Computed values

3C-CSi [F4̄3m, cubic], interstitial vanadium, in the lowest form on its migration path
functional: PBEsol
remark: a rival form or path lies close; not checked against measurements
Ω_rel for q = +2 with E_F at the valence-band maximum: 13.4 Å3
relaxation volume in charge state +2 with the Fermi level at the conduction band minimum: 12.2 Å3

diamond-cubic Ge [Fd-3m], P on Ge's site next to a vacancy of Ge, in its lowest form at each charge
functional: r2SCAN
remark: the spin is unsure
Ω_rel for q = -1 with E_F at the valence-band maximum: -20.1 Å3
relaxation volume in charge state -1 with the Fermi level at the conduction band minimum: -27.6 Å3
slope of defect formation energy vs. (001) biaxial tensile strain, charge state -1, Fermi level at VBM: 117 meV/%
dE_f/dε for uniaxial stress ∥ [110] (ε > 0 in tension, q = -1, E_F = E_VBM, min. over orientations): 17 meV/%
upper limit over orientations of the formation energy vs. tensile strain slope, uniaxial stress along [110], charge -1, Fermi energy at the valence band edge: 98 meV/%

monoclinic HfO₂, sulfur substituting for oxygen neighboring a vacancy on the oxygen sublattice, in its lowest form at each charge
functional: DD-r²SCAN
remark: not checked against measurements
Ω_rel for q = +1 with E_F at the valence-band maximum: 1.7 Å3
relaxation volume in charge state +1 with the Fermi level at the conduction band minimum: 3.0 Å3

C [Fd3̄m, cubic], substitutional beryllium neighboring substitutional beryllium, in its lowest form at each charge
functional: r2SCAN
Ω_rel for q = -2 with E_F at the valence-band maximum: 7.7 Å3
relaxation volume in charge state -2 with the Fermi level at the conduction band minimum: 6.0 Å3
slope of defect formation energy vs. (001) biaxial tensile strain, charge state -2, Fermi level at VBM: -385 meV/%
dE_f/dε for uniaxial stress ∥ [110] (ε > 0 in tension, q = -2, E_F = E_VBM, min. over orientations): -273 meV/%
upper limit over orientations of the formation energy vs. tensile strain slope, uniaxial stress along [110], charge -2, Fermi energy at the valence band edge: -107 meV/%

Si, substitutional sulfur neighboring substitutional tin, in its lowest form at each charge
functional: r2SCAN
Ω_rel for q = +2 with E_F at the valence-band maximum: 11.8 Å3
relaxation volume in charge state +2 with the Fermi level at the conduction band minimum: 6.1 Å3
slope of defect formation energy vs. (001) biaxial tensile strain, charge state +2, Fermi level at VBM: -90 meV/%
dE_f/dε for uniaxial stress ∥ [110] (ε > 0 in tension, q = +2, E_F = E_VBM, min. over orientations): -44 meV/%
upper limit over orientations of the formation energy vs. tensile strain slope, uniaxial stress along [110], charge +2, Fermi energy at the valence band edge: -41 meV/%

α-quartz O₂Si [P3₂21, trigonal], gallium substituting for silicon neighboring gallium substituting for silicon, in its lowest form at each charge
functional: r2SCAN
remark: not checked against measurements
Ω_rel at q = 0: 20.2 Å3
formation energy sensitivity to equibiaxial tensile strain in the (001) plane for the defect with charge 0, ∂E_form/∂ε: -131 meV/%
dE_f/dε for uniaxial stress ∥ [100] (ε > 0 in tension, q = 0, min. over orientations): -77 meV/%
highest slope of formation energy vs. tensile strain among defect orientations, uniaxial stress along [100], charge 0: -11 meV/%

wurtzite GaN [P63mc], Ge on Ga's site next to interstitial N, in its lowest form at each charge
functional: r2SCAN
remark: not checked against measurements
Ω_rel at q = 0: 11.3 Å3
formation energy sensitivity to equibiaxial tensile strain in the (001) plane for the defect with charge 0, ∂E_form/∂ε: -234 meV/%
dE_f/dε for uniaxial stress ∥ [100] (ε > 0 in tension, q = 0, min. over orientations): -115 meV/%
highest slope of formation energy vs. tensile strain among defect orientations, uniaxial stress along [100], charge 0: -6 meV/%

BN [F-43m], C on N's site next to Mg on B's site, in its lowest form at each charge
functional: r2SCAN
remark: not checked against measurements
Ω_rel for q = +1 with E_F at the valence-band maximum: 11.8 Å3
relaxation volume in charge state +1 with the Fermi level at the conduction band minimum: 12.4 Å3
min. slope of formation energy vs. (001) biaxial tensile strain across orientational variants of the defect, q = +1, E_F = VBM: -542 meV/%
maximum dE_f/dε over defect orientations for biaxial tensile strain in the (001) plane, q = +1, E_F at the VBM: -281 meV/%
dE_f/dε for uniaxial stress ∥ [110] (ε > 0 in tension, q = +1, E_F = E_VBM, min. over orientations): -307 meV/%
upper limit over orientations of the formation energy vs. tensile strain slope, uniaxial stress along [110], charge +1, Fermi energy at the valence band edge: -92 meV/%

CTi [Fm3̄m, cubic], interstitial sulfur, most stable site, S takes a site of C and pushes that atom out, S next to 6 Ti, host C displaced off the lattice sites
functional: r2SCAN
remark: rough, from a coarse k-mesh
Ω_rel: 16.0 Å3

wurtzite ZnO [P63mc], Ga on Zn's site next to a vacancy of Zn, in its lowest form at each charge
functional: HSE06
remark: not checked against measurements
Ω_rel for q = +1 with E_F at the valence-band maximum: 5.0 Å3
relaxation volume in charge state +1 with the Fermi level at the conduction band minimum: 7.6 Å3
slope of defect formation energy vs. (001) biaxial tensile strain, charge state +1, Fermi level at VBM: -42 meV/%
dE_f/dε for uniaxial stress ∥ [100] (ε > 0 in tension, q = +1, E_F = E_VBM, min. over orientations): -19 meV/%
upper limit over orientations of the formation energy vs. tensile strain slope, uniaxial stress along [100], charge +1, Fermi energy at the valence band edge: -8 meV/%

AsGa, interstitial molybdenum, in the lowest form on its migration path
functional: HSE06
remark: the same calculation in r2SCAN missed its lab check
Ω_rel at q = 0: 6.2 Å3

Al₂Cu [I4/mcm, tetragonal], interstitial fluorine neighboring a vacancy on the aluminum sublattice
functional: r2SCAN
point-defect relaxation volume from a 192-site supercell calculation: 7.3 Å3
nearest defect atom–Al distance: 1.83 Å
d(F–vac): 2.04 Å